DFT results

With SevenNet-0 (machine-learned potential), we obtain for Sr4Bi2O in I4/mmm a ΔH_f of -1.49 eV atom⁻¹.

With PBE+U, we obtain for Cu2MnSiO4 in Pc a ΔH_f of -1.85 eV atom⁻¹.

Calculations on Mn2Rh2SbAs3 in Pm with PBE yield a ΔH_f of -0.30 eV atom⁻¹.

Calculations on O4RuTa in P2_1/c with PBE (remark: doubtful: it includes the strain energy of another functional's geometry) yield a ΔH_f of -1.78 eV atom⁻¹.

With PBE, we obtain for VNbO4 in Cmmm a ΔH_f of -2.55 eV atom⁻¹.

With vdW-DF2, we obtain for B20 NiSi in P213 a ΔH_f of -0.08 eV atom⁻¹. In the lab, NiSi (Pnma) shows a formation enthalpy of -20.6 kcal/mol (298 K).

Calculations on CHfNTa in R3m with MACE-MPA-0 (machine-learned potential) yield a ΔH_f of -1.19 eV atom⁻¹.

With WC, we obtain for S5TaV in P2/m (remark: doubtful: it includes the strain energy of another functional's geometry) a ΔH_f of -0.63 eV atom⁻¹.

With PBE, we obtain for high quartz (silica) a ΔH_f of -2.80 eV atom⁻¹. Experimentally, SiO2 (α-tridymite) has a formation enthalpy of -909 kJ/mol.

Calculations on ReSe4Sn in P3m1 with rev-vdW-DF2 yield a ΔH_f of -0.09 eV atom⁻¹.

With r2SCAN+rVV10, we obtain for OPb2S in R-3m (remark: doubtful: it includes the strain energy of another functional's geometry) a ΔH_f of -0.91 eV atom⁻¹.

With LDA, we obtain for O6Si2Sn in C222 a ΔH_f of -2.58 eV atom⁻¹.